DFT results

reaction IrCp(CO)2* + O* → Ir(CO)2* + cyclo[CH(O)CHCHCHCH]* on Ir(111)
functional: harmonic transition-state theory on rev-vdW-DF2
remark: this method missed its lab check on barriers; an adsorbate's ring lies on the surface, and has nearly left its metal; the saddle is only one stage's, and another may be higher; DFT didn't follow the whole path
log10 k_fwd (s⁻¹ per site, unit coverages) at 200 °C: -2.3
log10 k_fwd (s⁻¹ per site, unit coverages) at 300 °C: 0.5
log10 k_fwd (s⁻¹ per site, unit coverages) at 400 °C: 2.4

reaction Ru(cod)(CO)3* → Ru(cod)(CO)2* + CO* on Ru(0001) precovered with 10.1 H per nm², 1.59 nm² cell, cod: 1,5-cyclooctadiene
functional: harmonic transition-state theory on r2SCAN+rVV10//rev-vdW-DF2
remark: the same calculation in rev-vdW-DF2 missed its lab check on clean surfaces' barriers; a bond is so stretched that an adsorbate may be little more than its pieces; a ligand is bound by another atom than usual; the search may have missed a lower arrangement of the layer; may be too fast, as any rise to the separated fragments isn't counted
lg(k_fwd/s⁻¹) at 200 °C: 12.1
lg(k_fwd/s⁻¹) at 300 °C: 12.2
lg(k_fwd/s⁻¹) at 400 °C: 12.3